Calculated properties

orthorhombic ordered NbSe0.5S0.5 in Fmm2, #42
functional: GFN1-xTB (tight binding)
remark: doubtful: it includes the strain energy of another functional's geometry
energy relative to the Pmm2 ordering with 25% unlike pairs: 5.274 meV atom⁻¹

cubic NbCrBa2O6 in Fm-3m, #225
functional: DFT-PBEsol
remark: not the ground state
Hill-averaged shear modulus G_H: 107.1 GPa
modulus of elasticity (Hill average): 266.7 GPa
c11: 317.7 GPa
c12: 102.3 GPa
c44: 106.7 GPa
largest single-site spin moment (m_max): 2.627 μB

cubic FeBe4Ge in F-43m, #216
functional: MACE-MPA-0 (machine-learned potential)
formation energy per atom: -0.1 eV per atom

orthorhombic Al6Co5Ag in Cmmm, #65
functional: DFT-r2SCAN
remark: doubtful
formation energy per atom: -0.4 eV per atom

trigonal ordered SnZnSe0.5Te1.5 in P3m1, #156
functional: r2SCAN+rVV10
average electron effective mass: 0.48 m_0

HgZnSeTe in R3m
functional: HSEsol
theoretical direct band gap: 0.532 eV

Ti6CrNi5 in Cmmm
functional: MACE-MPA-0 (machine-learned potential)
remark: without LO-TO splitting
top zone-centre optical mode: 282 cm-1

La2InO2 in I4/mmm, +0.8% biaxial strain in the (001) plane
functional: r2SCAN+SOC
volume: 24 Å^3/atom